## MoW2TaP4 (Pmm2), point defect Nb_W (site 2 of 2), with 25% niobium
PBE results
average DOS within approximately ±0.4 eV of the Fermi level: 0.424 states/eV per atom

## Cu3Se2 (Cm), point defect Te_Se, 1 out of 12
PBE results
remark: doubtful
average DOS within approximately ±0.4 eV of the Fermi level: 0.569 states/eV per atom

## NbZrHf4N6 (P3m1), point defect Pb_Hf (site 1 of 4), with 8.33% lead
r2SCAN results
average DOS within approximately ±0.4 eV of the Fermi level: 0.302 states/eV per atom

## P (Cmce), point defect P_i⁰, 24 atoms per supercell
PBE+D3(BJ) results
average DOS within approximately ±0.4 eV of the Fermi level: 0.207 states/eV per atom

## In4PAsSb2 (Cm), point defect Si_Sb (site 2 of 2), doped with 25% silicon, biaxially strained by +3% in the ordered crystal's own (001) plane
PBE+D3 results
average DOS within approximately ±0.4 eV of the Fermi level: 0.174 states/eV per atom

## Pd2As (P-62m), Ge substituting for As (site 1 of 2), 16.7% Ge
r2SCAN results
average DOS within approximately ±0.4 eV of the Fermi level: 0.460 states/eV per atom

## W3NbS2Se6 (P3m1)
rev-vdW-DF2 results
average DOS within approximately ±0.4 eV of the Fermi level: 0.249 states/eV per atom

## B11 TiAu (P4/nmm), Nb substituting for Ti, 1 in 16
r2SCAN results
average DOS within approximately ±0.4 eV of the Fermi level: 0.548 states/eV per atom

## Ti2SiGe (Cmmm), point defect Nb_Ti, with 25% niobium
TPSS results
average DOS within approximately ±0.4 eV of the Fermi level: 0.578 states/eV per atom

## Ti2ZrN3 (C2/m)
RPBE results
average DOS within approximately ±0.4 eV of the Fermi level: 0.434 states/eV per atom

## Sc2AgNaTe2Se2 (P4/mmm), point defect Zn_Ag, 1 out of 4
LDA results
average DOS within approximately ±0.4 eV of the Fermi level: 0.283 states/eV per atom

## Li3Au (Fm-3m)
WC results
average DOS within approximately ±0.4 eV of the Fermi level: 0.331 states/eV per atom

## WTaS4 (P-6m2), (0001) biaxial strain, ε∥ = +1%
PBE+D3(BJ) results
average DOS within approximately ±0.4 eV of the Fermi level: 0.333 states/eV per atom

## Sn2AuAg4In5 (Cm)
SCAN results
average DOS within approximately ±0.4 eV of the Fermi level: 0.387 states/eV per atom

## face-centered cubic Au
WC results
average DOS within approximately ±0.4 eV of the Fermi level: 0.268 states/eV per atom

## IrRu (R-3m), point defect Ag_Ru, 1 out of 16
PBEsol results
average DOS within approximately ±0.4 eV of the Fermi level: 0.939 states/eV per atom